At the r²SCAN level, ordered In0.5Ga0.5As (Cmmm, #65) shows an energy of mixing ΔE_mix (reference states: InAs and GaAs, both in space group P42/mnm) of 14.84 meV/atom.